We ran transition-state theory on rev-vdW-DF2//r2SCAN+rVV10 (no better than guessing on published processes) on the initial uptake of MoO2Cl2 with no inhibitor on TiN(111), with a full layer of NH in the places of the next N versus amorphous HfO2 with 6.7 OH per nm² (at 10 Pa precursor) (remark: this method missed its lab check on sticking probabilities; first steps on ideal surfaces, not a film's selectivity; one patch of a glass that a learned potential made; the limits are for a further step that takes 1 s or no time; this approach missed its lab check on selectivity) and found that its lower limit of log10 of the uptake rate on NH-covered TiN over that on HfO2 (250 °C) is -7.1, its lower limit of log10 of the uptake rate on NH-covered TiN over that on HfO2 (400 °C) is -6.4, its lower limit of log10 of the uptake rate on NH-covered TiN over that on HfO2 (550 °C) is -5.7, its upper limit of log10 of the uptake rate on NH-covered TiN over that on HfO2 (250 °C) is -4.0, its upper limit of log10 of the uptake rate on NH-covered TiN over that on HfO2 (400 °C) is -3.9 and its upper limit of log10 of the uptake rate on NH-covered TiN over that on HfO2 (550 °C) is -3.5. We ran harmonic transition-state theory on optB88-vdW//rev-vdW-DF2 on the reaction AlH2(iPr-amd)* → AlH(iPr-amd)* + H* on Al-terminated θ-CuAl2(001) (iPr-amd: N,N'-diisopropylacetamidinate) (remark: the same calculation in rev-vdW-DF2 missed its lab check on barriers) and found that its log10 k_f(200 °C) in s⁻¹ is 9.4, its log10 k_f(300 °C) in s⁻¹ is 10.5, its log10 k_f(400 °C) in s⁻¹ is 11.3, its lg(k_rev/s⁻¹) at 300 °C, site-normalised, unit coverages is 10.6 and its reactive sticking coefficient at 300 °C (log10) is 0.0. We ran hybrid DFT (HSE06) on a hafnium vacancy in HfO2 in Pca2_1 (charge -1, spin 1/2, about C1 symmetry, nucleus: Hf with 7 O at 1.98 to 2.27 Å, 4.59 Å from the atom with the most spin) (remark: the state is in doubt; the electron may be partly the host's own; the isotropic part lacks core polarization) and found that its isotropic hyperfine coupling constant of ¹⁷⁷Hf is -0.14 MHz and its axial part (A∥ − A_iso)/2 of the ¹⁷⁷Hf hyperfine tensor is 0.61 MHz. We ran HSE06 on r2SCAN geometries on a Ga atom (bonded to 4 O; 3.32 Å from the defect) at interstitial H (charge -1; as H on metal; nearest metals Zn at 1.7 Å, In at 2.2 Å, In at 2.2 Å, Ga at 2.9 Å and In at 3.3 Å) in amorphous InGaZnO4 of low density (4.75 g/cm³) (remark: such values missed their lab check; a learned potential made the glass; usually not the lowest form at this charge; includes a lasting rearrangement of the glass) and found that its ⁷¹Ga quadrupolar coupling constant C_Q is 8.9 MHz. When one Xe atom in fluorinated silica glass (SiOF) at 7 at.% F (simulated as Si36F8O68) (single-cell bottleneck in a ring containing 11 silicon and 11 oxygen atoms, center-to-nearest-atom distance 2.09 Å in the pristine glass, closest approach 2.99 Å between Xe and O) is calculated with PBE0-D3(BJ) on r2SCAN+rVV10 geometries (remark: not checked against measurements; the glass is a bond-switching model), the permeation activation energy E_P (maximum along the most favorable pathway through the glass, measured from the free gas) is 1.47 eV and the activation energy for diffusion, from the most stable site to the top of the easiest path through the glass is 1.69 eV. When the reaction O-[C3H9Si]* + MoCp2H2 → O-MoH(C5H5)2* + [C3H9Si]H (MoCp2H2 = bis(cyclopentadienyl)dihydridomolybdenum) at a full inhibitor layer of (dimethylamino)trimethylsilane (bound by SiMe3(NMe2) + H* → SiC3H9* + C2H7N; 2.7 per nm²), less one molecule per cell, on OH-terminated amorphous Al2O3 (7.2 OH nm⁻²) (1.11 nm² supercell, gas pressure 10 Pa) is calculated with transition-state theory on ωB97M-V//r2SCAN+rVV10 (remark: not checked against measurements; from a constrained structure, not a true saddle; one patch of a glass that a learned potential made; the slab has a lower form; with estimated vibrations), the common logarithm of the forward reaction rate coefficient (per second, from the adsorbed state) at 250 °C is -22.0. We ran HSE06 on r2SCAN geometries on an O atom (bonded to 3 Ga; 3.39 Å from the defect) at interstitial H (charge -1; as H on metal; nearest metals In at 1.8 Å, In at 2.6 Å, In at 3.2 Å, In at 3.4 Å and Ga at 3.4 Å) in amorphous In-Ga-Zn oxide (In:Ga:Zn = 1:2:1) (remark: such values missed their lab check; a learned potential made the glass; usually not the lowest form at this charge) and found that its ¹⁷O quadrupole coupling constant (C_Q) is 6.09 MHz. We ran r2SCAN+rVV10 on the tetragonal P42/nmc phase of HfO2 with 6.25% of its cations replaced by Sr, one adjacent cation plane after another along the c axis of the polar phase, and 3.12% of its O atoms removed for charge neutrality (no applied stress or strain, modeled with a Hf30Sr2O62 cell) (remark: the tetragonal cell is distorted, and is tetragonal only on average) and found that its mass density is 10.109 g/cm³ and its effective polar vibrational mode frequency is 248 cm^-1. When the etch step *MoO2Cl + *Cl → MoO2Cl2(g) (the Mo is an adatom, and takes Cl from the terrace) on Mo(110) whose terrace holds 3.6 Cl atoms per nm² (cell area 1.12 nm²) is calculated with transition-state theory on rev-vdW-DF2//r2SCAN+rVV10 (remark: not checked against measurements; the products lie above the transition state), the log10 of the first-order rate constant k (s⁻¹) for crossing the barrier at 25 °C is 3.3, the log10 of the first-order rate constant k (s⁻¹) for crossing the barrier at 250 °C is 7.3 and the log10 of the first-order rate constant k (s⁻¹) for crossing the barrier at 600 °C is 9.4. When the phosphorus monovacancy (V_P) in GaP (q = +1, without phonon-carrier scattering) is calculated with r2SCAN + T-matrix and Boltzmann transport (remark: this method missed its lab check on dopants that give free carriers; the defect's scattering is probably a little low; rough, as it's largely extrapolated to long waves; a lower structure may have been missed; this charge state may not be the stable one; rough, as an atom is too loosely held to be harmonic), the κ_lat(300 K) at a defect concentration of 1×10²¹ cm⁻³ is 5.94 W m-1 K-1. We ran rev-vdW-DF2 on the reaction Ru(EtCp)* → Ru(cyclo[C(CH2CH2)CHCHCHCH])* + H* on Ru(10-11) (remark: this method puts whole depositions too far uphill) and found that its reaction energy E_rxn, non-interacting separate adsorbates is -0.24 eV. We ran RPBE//r2SCAN+rVV10 on the etch reaction CoCl2(s) + 2 C2H6(g) → Co(C2H5)2(g) + 2 HCl(g) of bulk CoCl2 crystal in R-3m (remark: only r2SCAN+rVV10 has a lab check's verdict; another spin state is close in energy) and found that its ΔE_rxn per atom removed (overall reaction) is 4.36 eV. We ran optB86b-vdW on r2SCAN geometries on germanium at the nickel position in NiAl in Pm-3m (chemical potentials bounded by the elemental phases or spontaneous vacancy formation, competing compounds not considered) (remark: not checked against measurements) and found that its dissolution energy of Ge from bulk Ge (Ni-rich) is 2.36 eV and its dissolution energy of Ge from bulk Ge (Al-rich) is 1.30 eV. We ran r2SCAN+rVV10 on the reaction [CH3O3S]* + Hf(NMe2)4 → NMe2* + [CH3O3S]Hf(NMe2)3* (Hf(NMe2)4 = tetrakis(dimethylamido)hafnium) at a full inhibitor layer of methanesulfonic acid (bound by MeSO3H → CH3SO3* + ½ H2; 5.4 per nm²) on Cu(111) (clean surface) (supercell area of 1.48 nm²) (remark: not checked against measurements; a surface atom is drawn up, over an unknown barrier; includes a rearrangement of the surface; the reference layer relaxed to a lower form) and found that its adsorbed-product state energy with respect to the isolated reactants is -0.19 eV. When the reaction SiHCl3(g) → SiHCl2* + Cl* (dissociative adsorption; SiHCl2 goes to the Ge atom and Cl to the Si atom) at the two atoms of one dimer (bare Si and bare Ge) on otherwise H-covered Si0.5Ge0.5(001)-2×1, strained to the lattice of Si (−2.0%) (2.36 nm² cell) is calculated with transition-state theory on r2SCAN+rVV10 (remark: this method missed its lab check on barriers; a barrierless path may exist; one random arrangement of the alloy), the log10 k (s⁻¹) for barrier crossing from the adsorbed state, 800 °C is 10.4 and the log10 k (s⁻¹) for barrier crossing from the adsorbed state, 1000 °C is 10.6. We ran transition-state theory on HSE06-D3(BJ)//r2SCAN+rVV10 on the etch step *Al + *NH2 + HI(g) → *Al-I + NH3(g) (HI turning NH2 into NH3) on AlN(0001) with 75% of the top-layer Al atoms terminated by NH2 and 25% by NH3 (in-plane cell area of 1.00 nm²) (remark: not checked against measurements; a higher saddle may lie on the way; the polar slab has an unscreened field; the products lie above the transition state; the saddle covers only a later part of the step; the saddle may be that of another motion) and found that its base-10 logarithm of the reaction rate in s⁻¹ per unoccupied site, starting from the gaseous reactant at 1 Torr and 25 °C is 2.3, its base-10 logarithm of the reaction rate in s⁻¹ per unoccupied site, starting from the gaseous reactant at 1 Torr and 250 °C is 2.2, its base-10 logarithm of the reaction rate in s⁻¹ per unoccupied site, starting from the gaseous reactant at 1 Torr and 600 °C is 2.1, its log10(k/s⁻¹) for barrier crossing from the start of the reaction path at 25 °C is 6.6, its log10(k/s⁻¹) for barrier crossing from the start of the reaction path at 250 °C is 9.4 and its log10(k/s⁻¹) for barrier crossing from the start of the reaction path at 600 °C is 10.9. We ran hybrid DFT (HSE06) on CaCu2Si2 in I4/mmm (r²SCAN geometry) and found that its a-axis ρ₀λ figure of merit in the constant-mean-free-path approximation is 14.1 ×10⁻¹⁶ Ω m², its c-axis ρ₀λ figure of merit in the constant-mean-free-path approximation is 10.0 ×10⁻¹⁶ Ω m² and its resistivity scaling figure of merit ρλ (constant-λ approximation, from orientation-averaged σ) is 12.4 ×10⁻¹⁶ Ω m². When gaseous TaMe3 is calculated with PBE0-D3(BJ) (remark: a ground state's spin is unsure), the shortest Ta-C bond length (center to ligand) is 2.103 Å, the max. Ta-C bond length (central atom to ligand) is 2.116 Å, the intrinsic atomic orbital charge on the central Ta is 1.01 e and the Bader partial charge on the Ta centre is 1.55 e. When GeF4 on the (101) face of low-cristobalite SiO2 bearing 4.9 single silanol groups per nm² (not dissociated, surface concentration 0.61E14 cm-2) is calculated with HSE06-D3//r2SCAN+rVV10 (remark: the same calculation in r2SCAN+rVV10 missed its lab check; at best metastable, as a reacted form is lower in r2SCAN+rVV10), the energy of adsorption, negative when adsorption is favorable is -0.55 eV. When a rutile-type TiO2–HfO2 superlattice with (100) interfaces (1 and 1 cation planes in turn, stress-free, space group Cmm2, the ideal rutile cell's axes) is calculated with DFT (PBEsol) (remark: the same calculation in PBEsol on the r2SCAN+rVV10 structure missed its lab check; its symmetry isn't settled), the clamped-ion permittivity ε_∞,a is 5.57, the high-frequency dielectric constant along b is 5.57 and the clamped-ion dielectric constant in the c direction is 5.88. We ran RPBE on rescaled rev-vdW-DF2 geometries on Ta in place of one Pt atom 1.0 Å below the Si-terminated PtSi(011) surface (axes b < a < c) (remark: the same calculation in rev-vdW-DF2 missed its lab check on pure metals) and found that its E_sub (Ta replacing Pt, solid Ta and Pt as references) is 1.65 eV and its energy change on moving the impurity to this site from an equivalent site 4.0 Å below the surface is 0.51 eV. We ran CCSD(T)//ωB97X-D3(BJ) on the gas-phase dissociative electron attachment e⁻ + SiH3(nPr) → SiH2(nPr)⁻ + H (remark: not checked against measurements) and found that its 0 K thermochemical limit for the reaction is 2.68 eV. We ran DD-RSH-CAM on N on Ge's site in GeSi3 in P-4m2 (an ordered alloy) (remark: this method missed its lab check) and found that its donor level (+1/0) above E_v is 0.26 eV, its donor level (+1/0) below E_c is 0.63 eV, its acceptor level (0/-1) above E_v is 0.69 eV and its acceptor level (0/-1) below E_c is 0.20 eV. We ran ωB97M-V/C-PCM//B3LYP-D4 on the aqueous cleavage of the Si-N bond of Si(NH2)3-NHSiH3 (a cluster model of silicon nitride) by H2F3⁻ (3 further explicit waters, etchant at 1 mol/L, associative path) (remark: this method missed its lab check) and found that its ΔG(separated reactants → reactant complex) at 25 °C is 12.2 kJ mol⁻¹, its ΔG‡(TS1) vs. separated reactants (Si–F formation, 25 °C) is 33.7 kJ mol⁻¹, its G(first intermediate, adduct) − G(separated reactants) at 25 °C is -29.5 kJ mol⁻¹, its G_rel of the 2nd TS (2 H transfers, T = 25 °C, zero at isolated reactants) is 11.9 kJ mol⁻¹, its Gibbs free energy change from the separated reactants to the second intermediate, an adduct, at 25 °C is -11.1 kJ mol⁻¹ and its free energy of the third transition state (Si-N bond breaking) with respect to the isolated reactants at 25 °C is 14.7 kJ mol⁻¹. When the formation of Ta(NH2)* and (CH3)3CN* from Ta((CH3)3CN)(NH2)* on the N-terminated (10-11) facet of ε-phase TaN is calculated with r2SCAN+rVV10//rev-vdW-DF2 (remark: the same calculation in rev-vdW-DF2 missed its lab check), the transition-state energy relative to the adsorbed reactant is 1.19 eV. When a Si atom (bonded to 4 O, and to Ru of the surface) of intact adsorbed Si(OEt)4 on bare RuAl(110) (coverage 1.00 per nm²) is calculated with PBEsol ΔSCF on r2SCAN+rVV10 geometries (remark: not checked against measurements; at best metastable, as a reacted form is lower), the core-level Si 2p3/2 binding-energy shift (relative to Si bonded to 4 O in gaseous Si(OEt)4, after adding the adsorbate-free surface's work function) is -1.35 eV. We ran DFT (r2SCAN) on an O atom (neighbours Ga at 1.85 Å (which has 3 O), Ga at 1.87 Å (4 O), In at 2.45 Å (5 O); 2.32 Å from the defect) at an O vacancy holding one H (charge 0; as H on metal; the missing O was bonded to 3 In and 1 Ga; nearest metals In at 1.8 Å, In at 2.4 Å, Ga at 2.5 Å, In at 3.5 Å and In at 3.6 Å) in amorphous indium gallium zinc oxide with an atomic ratio of In:Ga:Zn = 2:1:1 (remark: not checked against measurements; a learned potential made the glass; this form is never the stable one in HSE06) and found that its oxygen-17 isotropic hyperfine coupling (HFC) is -32.8 MHz, its ¹⁷O hyperfine principal value (smallest in magnitude) is -17.5 MHz, its principal ¹⁷O hyperfine coupling constant of intermediate magnitude is -17.6 MHz and its largest-magnitude ¹⁷O A-tensor principal component is -63.2 MHz. We ran vdW-DF2 on GeH4 on an otherwise clean W(110) surface (coverage 0.88 per nm², reacted: split into GeH (on W) and 3 × H (on W), 3 Ge-H bonds opened) and found that its shortest Ge_ads–W_surf bond distance is 2.58 Å. We ran B2GP-PLYP-D3(BJ)//ωB97X-D3(BJ) on the gas-phase dissociative electron attachment e⁻ + SeEtCl → SeCl⁻ + C2H5 (remark: not checked against measurements) and found that its 0 K thermochemical limit for the reaction is 0.17 eV. When an added W atom (bonded to 6 O at 1.74 to 2.60 Å; 6.7 Å into the amorphous InGaZnO4 from the interface) at W on Ga's site with added H (charge +4; 5.9 Å into the amorphous InGaZnO4 from the interface) in a stack of amorphous SiO2 on amorphous InGaZnO4 (model 2) is calculated with HSE06 ΔSCF (remark: atoms' shifts narrowly missed their lab check; one small model of the interface; includes a wider rearrangement of the stack), the energy of the W 4f7/2 core level below the valence band maximum (VBM) of amorphous InGaZnO4, calibrated to a single measured line is 33.51 eV. When decomposition of adsorbed Rh(CH3)(PF3)2 to adsorbed Rh(PF3)2 and adsorbed CH3 on Al/Rh-terminated RhAl(110) is calculated with optB88-vdW//rev-vdW-DF2 (remark: this method puts whole depositions too far uphill), the reaction energy E_rxn, non-interacting separate adsorbates is -0.54 eV. We ran r2SCAN+rVV10 on the silicon (111) surface, fully hydrogen-terminated with one H per top Si atom, after adsorbing 5.2 HCl per nm² (cell area 1.15 nm²) (remark: a rebuilt layer, which a real surface needn't reach) and found that its mean Bader charge before the modification (lifted surface Si bonded to 2 Cl and 1 H of the added atoms) is -0.01 e, its mean length of the intact back bonds to Si before the modification (lifted surface Si bonded to 2 Cl and 1 H of the added atoms) is 2.346 Å and its mean length of the intact back bonds to Si after the modification (lifted surface Si bonded to 2 Cl and 1 H of the added atoms) is 2.340 Å.